W5Mo2 in Fmmm (+0.75% biaxial strain in the (100) plane) was studied in GGA-PBE, where its density of states within about 0.2 eV of the Fermi energy equals 0.500 states/eV per atom, its E_strain equals 3.249 meV atom⁻¹ and its ⟨σ_∥⟩ (tension positive) equals 4.269 GPa.

Within GGA-PBEsol, LiSbTa2N4 in I-4m2, #119 is found to have a density of states within about 0.2 eV of the Fermi energy of 0.302 states/eV per atom.

Within GGA-PBEsol, cobalt nickel silicide (CoNiSi2) in Pmn21, #31 (biaxially strained by +2% in the (001) plane) is found to have a density of states within about 0.2 eV of the Fermi energy of 0.335 states/eV per atom, an E_strain of 9.262 meV atom⁻¹ and a ⟨σ_∥⟩ (tension positive) of 6.349 GPa.

cobalt nickel silicide (Co2NiSi6) in P-3m1, #164 was studied in GGA-PBE, where its density of states within about 0.2 eV of the Fermi energy equals 0.238 states/eV per atom.

CuVOTe in P4/nmm, #129 was studied in GGA-PBE, where its density of states within about 0.2 eV of the Fermi energy equals 0.470 states/eV per atom, its degree of spin polarisation around E_F equals 71.42 % and its max. atomic spin moment m_s equals 1.824 μB.

D0a NbNi3 (biaxially strained by +0.75% in the (001) plane) was studied in GGA-PBE, where its density of states within about 0.2 eV of the Fermi energy equals 0.655 states/eV per atom.

Ge2Au2Te5 in P-3m1, #164 (-2.4% [1-100] uniaxial strain) was studied in rev-vdW-DF2 (remark: doubtful), where its density of states within about 0.2 eV of the Fermi energy equals 0.401 states/eV per atom.

Au3Cu3Sn2 in P-6m2 was studied in AM05, where its density of states within about 0.2 eV of the Fermi energy equals 0.275 states/eV per atom.